Computed values

## uncovered (111) face of iridium, surface Ir atom (bonded to 9 Ir, and to C of the adsorbate; 0.2 Å above the adsorbate-free surface's top heavy atom) beside intact adsorbed Mo(CO)6, coverage 0.98 per nm²
r2SCAN on r2SCAN+rVV10 geometries results
remark: at best metastable, as a reacted form is lower
net Bader charge of the iridium atom in the ground state: -0.05 e
Bader atomic charge q(Ir) in the core-hole final state, hole charge counted: -0.19 e